DFT results

Mg$_2$Pb$_2$P$_3$As (C2, no. 5) / PBEsol (remark: without LO-TO splitting) / ω$_{max}$(Γ) 351 cm^-1